With optB86b-vdW, we obtain for Ag1 Co4 Cu3 in I4/mmm, no. 139 (uniaxial [001] strain of +1.6%) a DOS near E_F (about ±0.2 eV) of 1.047 states/eV per atom, a spin polarization near the Fermi level of -71.43 % and a max. atomic spin moment m_s of 1.711 μ_B. With PW91, we obtain for C2 Mo1 W1 in Pmm2, no. 25 (uniaxial [010] strain of +1.6%, laterally clamped) a DOS near E_F (about ±0.2 eV) of 0.192 states/eV per atom and a mean Fermi speed of 4.774 10⁵ m/s. Calculations on lithium monoarsenide in P4/mmm, no. 123 with vdW-DF yield a DOS near E_F (about ±0.2 eV) of 0.303 states/eV per atom and a mean Fermi speed of 11.87 10⁵ m/s. Calculations on an isolated sheet of germanium with DFT-PBEsol yield a DOS near E_F (about ±0.2 eV) of 0.114 states/eV per atom. Calculations on Ni3 Pt2 Ru1 Si3 in Amm2, no. 38 with DFT-PBE yield a DOS near E_F (about ±0.2 eV) of 0.458 states/eV per atom. Calculations on K1 O6 Ru2 Sc1 in P4/mmm, no. 123 with DFT-PBE yield a DOS near E_F (about ±0.2 eV) of 0.564 states/eV per atom. With DFT (LDA), we obtain for C1 N2 Ta1 W2 in Amm2, no. 38 a DOS near E_F (about ±0.2 eV) of 0.330 states/eV per atom. With DFT-PBE, we obtain for Ag1 Ga1 in Cmmm, no. 65 (constrained to the AgAl lattice) a DOS near E_F (about ±0.2 eV) of 0.294 states/eV per atom and a mean Fermi speed of 11.44 10⁵ m/s.